Formula, Space group, Case, Method, Remark, Electron affinity [eV]
B12MgSi2(001) surface, #62, "terminated by MgB6 over Si, from the bulk band edges", r²SCAN, -, 3.19
CuInSiTe4(100) surface, #82, "terminated by a half-occupied layer of Te over a half-occupied layer of Te and CuInSi, from the bulk band edges", HSE06, -, 4.02
Ag2GeMgS4(010) surface, #31, "terminated by Ag2S2 over GeS, from the bulk band edges", HSE06, -, 3.99
DyFeO3 (dysprosium ferrite), #62, "(100) surface, terminated by 2 O over Dy, from the bulk band edges", HSE06, 4f levels left out, 3.24
byströmite (magnesium antimonate), -, "(100) surface, terminated by 3 O over MgSb2, from the bulk band edges", r²SCAN, -, 6.49
chalcopyrite MgSiAs2, I-42d, "(110) surface, ending in As over MgSi, from the bulk band edges", HSE06, -, 3.70
Gd3O24Y13(110) surface, #5, "terminated by O over YO, from the bulk band edges", r²SCAN, -, 0.73
LaMoO4, Cmcm, "(100) surface, ending in half a plane of LaMoO4 over LaMoO4, from the bulk band edges", r2SCAN+U, -, 3.42